Simulation summary

At the DD-PBE0 on HSE06 geometries level, C on N's site next to Mg on Al's site in wurtzite AlN (space group P63mc) (charge +1, spin 1/2, about C1 symmetry, nucleus: Al with 4 N at 1.87 to 1.99 Å, 3.0 Å from the atom with the most spin) (remark: this charge is never the stable one) shows a ²⁷Al CQ of 9.21 MHz and a net spin within the atom's Voronoi cell of 0.011 electrons.
At the PBEsol on HSE06 geometries level, the nitrogen-yttrium pair (N_O–Y_Al) in corundum (aluminum(III) oxide) (charge 0, spin 1/2, about C1 symmetry, nucleus: Al with 5 O at 1.86 to 2.00 Å and 1 N at 1.88 Å, 1.88 Å from the atom with the most spin) shows a ²⁷Al CQ of -7.56 MHz and a net spin within the atom's Voronoi cell of 0.000 electrons.